{"formula": "O vacancy near the interface of monoclinic HfO2(001) on amorphous SiO2", "case": "at a depth of 2.0 Å in amorphous SiO2 from interface 1", "xc": "DFT-HSE06", "remark": "one site in one model; a nearby site is lower; a lower state of another sort isn't counted; this method missed its lab check", "transition level above valence band of monoclinic HfO2 (+2/0) [eV]": 4.15}